Simulation summary

* pristine bixbyite-type In2O3(111), surface In atom (bonded to 5 O, and to S of the adsorbate; 0.8 Å below the adsorbate-free surface's top heavy atom; one of 2 alike) beside reacted EtSH (split into C2H5S (on In) and H (on O)), surface coverage 0.56 nm⁻²: PBEsol ΔSCF on r²SCAN+rVV10 geometries (remark: its lab check passed, but had no case like this; other products may be lower) core-level In 3d5/2 binding-energy shift (relative to the substrate's own line) 0.05 eV
* bare β-Si3N4(0001), In atom (bonded to 3 N of the surface) of reacted InMe3 (split into In (on N) and 3 × CH3 (on Si)), coverage 0.67 per nm²: r²SCAN ΔSCF on r²SCAN+rVV10 geometries (remark: not checked against measurements; the surface is metastable, as it has a lower form; other products may be lower) core-level In 3d5/2 binding-energy shift (relative to In bonded to 3 C in gaseous InMe3) 0.60 eV, initial-state part of the In 3d5/2 shift (relative to In bonded to 3 C in gaseous InMe3) 2.25 eV, final-state (screening) part of the In 3d5/2 shift (relative to In bonded to 3 C in gaseous InMe3) -1.65 eV
* bare, unpassivated amorphous InGaZnO4, In atom (bonded to 2 C and N, and to O of the surface) of intact adsorbed (3-dimethylaminopropyl)dimethylindium, surface coverage 0.86 nm⁻²: PBEsol ΔSCF on r²SCAN+rVV10 geometries (remark: its lab check passed, but had no case like this; one small patch, and a learned potential made the glass; partly dissociated, with a bond stretched by over 18%; at best metastable, as a reacted form is lower) core-level In 3d5/2 binding-energy shift (relative to the substrate's own line) 0.47 eV
* bare InP(110) surface, surface In atom (bonded to 3 P, and to O of the adsorbate; 0.5 Å below the adsorbate-free surface's top heavy atom) beside intact adsorbed acetylacetone (enol), surface coverage 0.68 nm⁻²: PBEsol ΔSCF on r²SCAN+rVV10 geometries (remark: its lab check passed, but had no case like this) core-level In 3d5/2 binding-energy shift (relative to the substrate's own line) 0.15 eV
* bare MgO(100) surface, In atom (bonded to 3 C, and to O of the surface) of intact adsorbed InMe3, surface coverage 0.71 nm⁻²: HSE06 ΔSCF on r²SCAN+rVV10 geometries (remark: not checked against measurements) core-level In 3d5/2 binding-energy shift (relative to In bonded to 3 C in gaseous InMe3) -2.06 eV
* Si(100)-(2×1) with the dangling bond of every dimer atom saturated by one F, In atom (in C2H6In; bonded to 2 C, and to F of the surface) of reacted InMe3 (split into C2H6FIn (with F from the slab, with no bond to the surface) and CH3 (on Si)), surface coverage 0.85 nm⁻²: r²SCAN ΔSCF on r²SCAN+rVV10 geometries (remark: not checked against measurements; other products may be lower) core-level In 3d5/2 binding-energy shift (relative to In bonded to 3 C in gaseous InMe3) 0.69 eV, initial-state part of the In 3d5/2 shift (relative to In bonded to 3 C in gaseous InMe3) 1.85 eV, final-state (screening) part of the In 3d5/2 shift (relative to In bonded to 3 C in gaseous InMe3) -1.16 eV
* bare Ge(100), with buckled dimers (p(2×2)), In atom (in C2H6In; bonded to 2 C, and to Ge of the surface) of reacted InMe3 (split into C2H6In (on Ge) and CH3 (on Ge)), coverage 0.78 per nm²: HSE06 ΔSCF on r²SCAN+rVV10 geometries (remark: not checked against measurements; other products may be lower) core-level In 3d5/2 binding-energy shift (relative to In bonded to 3 C in gaseous InMe3) -1.24 eV
* amorphous HfO2 bearing 6.7 OH groups per square nanometer, In atom (bonded to 3 C, and to O of the surface) of intact adsorbed InMe3, surface coverage 0.84 nm⁻²: r²SCAN ΔSCF on r²SCAN+rVV10 geometries (remark: not checked against measurements; one small patch, and a learned potential made the glass) core-level In 3d5/2 binding-energy shift (relative to In bonded to 3 C in gaseous InMe3) -2.53 eV, initial-state part of the In 3d5/2 shift (relative to In bonded to 3 C in gaseous InMe3) -1.27 eV, final-state (screening) part of the In 3d5/2 shift (relative to In bonded to 3 C in gaseous InMe3) -1.26 eV